DFT results

- amorphous form of InGaZnO$_{4}$, O atom (bonded to 1 Ga and 2 Zn; 2.77 Å from the defect) at an O vacancy holding one H (charge +1; as H on metal; the missing O was bonded to 1 Ga and 2 Zn; nearest metals Zn at 1.8 Å, Zn at 2.6 Å, Ga at 3.5 Å, Zn at 3.6 Å and Zn at 3.6 Å): LAK on r2SCAN geometries (remark: such values missed their lab check; a learned potential made the glass; includes a lasting rearrangement of the glass) ¹⁷O quadrupolar coupling constant C_Q 3.57 MHz